Calculated properties

## decomposition of F3Si–CH2CH2F by loss of C2H4
MP2 (PySCF) results
barrier: 1.272 eV

## reaction of HF with the F2Si unit of an F-terminated Si2O2 ring
CCSD(T) at the basis limit results
barrier: 0.508 eV
reaction energy: -1.901 eV

## COF2 leaving F2(H3SiO)Si-OCF3
MP2 (Psi4) results
barrier: 1.426 eV

## decomposition of H3Si–OSiF by loss of SiO
MP2 (Psi4) results
barrier: 1.764 eV

## decomposition of F3Si–CH2CHF2 by loss of CH2CHF
CCSD(T) (PySCF, basis: def2-TZVPD) results
barrier: 1.410 eV